First-principles data

Within LDA, Al₇Ta₆ [No. 166] is found to have a near-Fermi-level density of states (DOS, window half-width ≈ 0.4 eV) of 0.597 states/eV per atom.
Zn₇CaO₁₂ [No. 204] was studied in WC, where its near-Fermi-level density of states (DOS, window half-width ≈ 0.4 eV) equals 0.783 states/eV per atom.
Ni₃CoSi₄ [No. 26] (-3% biaxial strain in the (001) plane) was studied in rSCAN, where its near-Fermi-level density of states (DOS, window half-width ≈ 0.4 eV) equals 0.264 states/eV per atom.
Sn₂Rh [No. 64] (-1% biaxial strain in the (010) plane) was studied in HSE06, where its near-Fermi-level density of states (DOS, window half-width ≈ 0.4 eV) equals 0.286 states/eV per atom, its strain energy equals 2.943 meV per atom and its mean in-plane stress σ∥ (positive = tensile) equals -2.261 GPa.
Within rVV10, SmS2 [Pbcm] is found to have a near-Fermi-level density of states (DOS, window half-width ≈ 0.4 eV) of 1.698 states/eV per atom, a DOS spin polarization near EF of 88.06 %, a highest spin moment of any atom of 5.151 μB and an energy difference ΔE with respect to the P21/c phase of 113.0 meV per atom.
Ir₃Ce [No. 166] (-0.8% uniaxial strain along [11-20]) was studied in PBEsol (remark: doubtful: the cells may differ in a second way, such as a distortion that only some of them made, so their differences needn't come from the stated change), where its near-Fermi-level density of states (DOS, window half-width ≈ 0.4 eV) equals 1.526 states/eV per atom, its strain energy equals -0.029 meV per atom and its longitudinal stress in uniaxial tension (+) or compression (−) equals -0.778 GPa.
Ti3RuZn2 [P4/mmm] was studied in r2SCAN-L, where its near-Fermi-level density of states (DOS, window half-width ≈ 0.4 eV) equals 0.620 states/eV per atom.
Within HSE06, Sn2In2Te5 [P3m1] (P3m1 order with 36% unlike pairs) is found to have a near-Fermi-level density of states (DOS, window half-width ≈ 0.4 eV) of 0.220 states/eV per atom.
Ag₃Pd₈ [No. 12] (on the lattice of Pd8Cu3) was studied in PBEsol, where its near-Fermi-level density of states (DOS, window half-width ≈ 0.4 eV) equals 1.137 states/eV per atom.
Within r²SCAN, Ga₃Sc₅ [No. 193] is found to have a near-Fermi-level density of states (DOS, window half-width ≈ 0.4 eV) of 0.973 states/eV per atom.
Within HSE06, ordered Ta₀.₅Nb₀.₅Mo₆ [No. 148] (+1.5% biaxial strain in the (0001) plane) is found to have a near-Fermi-level density of states (DOS, window half-width ≈ 0.4 eV) of 0.417 states/eV per atom.
Within vdW-DF2, HfNi₆Ge₄ [No. 187] is found to have a near-Fermi-level density of states (DOS, window half-width ≈ 0.4 eV) of 0.562 states/eV per atom.
Ni₇PdPtMn₃ [No. 47] was studied in SOGGA, where its near-Fermi-level density of states (DOS, window half-width ≈ 0.4 eV) equals 1.105 states/eV per atom, its DOS spin polarization near EF equals 10.84 % and its highest spin moment of any atom equals 3.266 μB.
Within TASK, VTaRu₂O₈ [No. 44] (+2.4% biaxial strain in the (010) plane) is found to have a near-Fermi-level density of states (DOS, window half-width ≈ 0.4 eV) of 0.430 states/eV per atom.
GeIn4STe6 [P-3m1] (on the lattice of GeSb4STe6) was studied in LDA (VWN), where its near-Fermi-level density of states (DOS, window half-width ≈ 0.4 eV) equals 0.370 states/eV per atom.
Pt₃TaSe₈ [No. 12] (at 8 GPa) was studied in r2SCAN+D3(BJ), where its near-Fermi-level density of states (DOS, window half-width ≈ 0.4 eV) equals 0.317 states/eV per atom.
Within r²SCAN, RuIrNi2Cu8 [I4/mmm] is found to have a near-Fermi-level density of states (DOS, window half-width ≈ 0.4 eV) of 0.801 states/eV per atom, a shear modulus (VRH average) of 65.68 GPa, a Hill Young's modulus EH of 177.5 GPa, a c11 of 273.3 GPa, a c12 of 166.4 GPa and a c13 of 175.3 GPa.
Zn₆Se₅Te [No. 164] was studied in TASK, where its near-Fermi-level density of states (DOS, window half-width ≈ 0.4 eV) equals 0.113 states/eV per atom.
Within HSE06, SnTi₄Se₆Te₄ [No. 156] (on the lattice of Hf4SnSe6Te4) is found to have a near-Fermi-level density of states (DOS, window half-width ≈ 0.4 eV) of 0.239 states/eV per atom.
NiCoPt₁₀ [No. 10] was studied in mBEEF (remark: not the ground state), where its near-Fermi-level density of states (DOS, window half-width ≈ 0.4 eV) equals 0.913 states/eV per atom, its DOS spin polarization near EF equals -12.64 % and its highest spin moment of any atom equals 2.305 μB.
Au₂Pd₉Mo [No. 139] was studied in TPSS, where its near-Fermi-level density of states (DOS, window half-width ≈ 0.4 eV) equals 1.010 states/eV per atom.
ordered CaPtSi₀.₇₅Ge₀.₂₅ [No. 146] was studied in HSE12s, where its near-Fermi-level density of states (DOS, window half-width ≈ 0.4 eV) equals 0.211 states/eV per atom.
ordered VTa₀.₅Nb₀.₅O₄ [No. 35] (spins alternating (110) planes) was studied in PBEsol, where its near-Fermi-level density of states (DOS, window half-width ≈ 0.4 eV) equals 0.556 states/eV per atom, its highest spin moment of any atom equals 1.436 μB and its total energy referenced to the ferromagnetically initialised calculation equals 162.3 meV per V atom.
Within optPBE-vdW, ordered CrTa₀.₅Nb₀.₅C₂ [No. 65] is found to have a near-Fermi-level density of states (DOS, window half-width ≈ 0.4 eV) of 0.565 states/eV per atom, a DOS spin polarization near EF of 43.75 % and a highest spin moment of any atom of 2.127 μB.
Within r²SCAN, ordered InAs₀.₅P₀.₅ [No. 44] is found to have a near-Fermi-level density of states (DOS, window half-width ≈ 0.4 eV) of 0.436 states/eV per atom and an energy per atom referenced to the P4/nmm atomic arrangement of 1.936 meV per atom.
Ti₃C₂O [No. 12] was studied in LDA, where its near-Fermi-level density of states (DOS, window half-width ≈ 0.4 eV) equals 0.349 states/eV per atom.
Within r²SCAN, LaSc3Co4Ge2Si2 [I4mm] (-3% biaxial strain in the (001) plane, other dimensions held) is found to have a near-Fermi-level density of states (DOS, window half-width ≈ 0.4 eV) of 0.539 states/eV per atom, a strain energy of 25.37 meV per atom and a mean in-plane stress σ∥ (positive = tensile) of -8.863 GPa.
Within vdW-DF-C09, InCdPt₁₀ [No. 65] is found to have a near-Fermi-level density of states (DOS, window half-width ≈ 0.4 eV) of 0.875 states/eV per atom.
Cr₂La₃N₆ [No. 139] (no spin) was studied in r²SCAN, where its near-Fermi-level density of states (DOS, window half-width ≈ 0.4 eV) equals 0.665 states/eV per atom and its E − E(FM start) equals 224.5 meV per Cr atom.
Within LDA, TiW [Cmmm] is found to have a near-Fermi-level density of states (DOS, window half-width ≈ 0.4 eV) of 1.280 states/eV per atom.
Within PBEsol, PbSi₅ [No. 42] (-3% uniaxial strain along [100], other dimensions held) is found to have a near-Fermi-level density of states (DOS, window half-width ≈ 0.4 eV) of 0.171 states/eV per atom, a strain energy of 8.706 meV per atom and a longitudinal stress in uniaxial tension (+) or compression (−) of -3.790 GPa.
Within TM, BiSnIn [No. 215] (remark: doubtful) is found to have a near-Fermi-level density of states (DOS, window half-width ≈ 0.4 eV) of 0.557 states/eV per atom.